At the OFR2 level, Mn3Co2 [R-3m] shows a volume of 10.7 Å3/atom.

According to r²SCAN, Hf8TlIn2PbB6N2 [P3m1] has a total magnetic moment per atom of 0.00 μB/atom.

At the r2SCAN+U level, orthorhombic V2Mo3O12 [P21212, no. 18] shows a crystal density of 3.43 g/cm³ and a decomposition energy ΔEd (compound minus competing phases) of 33 meV atom⁻¹.

At the derived from HSE06, and from the study of a defect (r2SCAN, against HSE06's band edges, with one trapped carrier's self-interaction removed), and from the study of a defect (r2SCAN, against HSE06's band edges) level, a H interstitial defect in trigonal BaNb2O6 (barium metaniobate) [P-3, no. 147] shows a formation energy of H⁺ with the Fermi level at the H donor level of 1.52 eV.